Calculated properties

| Compound | Space group | Functional | Remark | Ferromagnetic stabilization energy relative to the lowest competing magnetic order [meV per magnetic atom] |
|---|---|---|---|---|
| Cu5O5N | P-1 | r2SCAN+U+rVV10 | - | -50 |
| HgMnTeO$_{6}$ | P312 | r²SCAN | - | -3.1 |
| GaMoO$_{4}$ | C2/m | r²SCAN | - | -2 |
| MnRh$_{2}$ZnSb | P4/nmm | r²SCAN | the magnetic order is undecided | -1 |
| LiAg24Ca7F48 | Cmm2 | r²SCAN | the magnetic order is undecided | -3 |
| EuCo$_{5}$ | P6/mmm | r²SCAN | - | -91 |
| ScCoPt$_{5}$Sn | P4/mmm | r²SCAN | - | -32 |
| LiLa$_{2}$FeO$_{6}$ | R$\bar{3}$ | r2SCAN+U | - | -12 |
| orthorhombic B2 Co2 Ru1 Sm1 | Cmmm | r²SCAN | 4f moments left out | -24 |
| Cs3Rb2Ti8O18 | Pm | r²SCAN | the magnetic order is undecided | -0.4 |
| Sr$_{4}$Ca$_{2}$Pb$_{2}$Mg$_{3}$NiW$_{4}$O$_{24}$ | P$\bar{1}$ | r²SCAN | the magnetic order is undecided | 0.0 |
| tenorite (copper monoxide) | - | r2SCAN+U+rVV10 | - | -41.7 |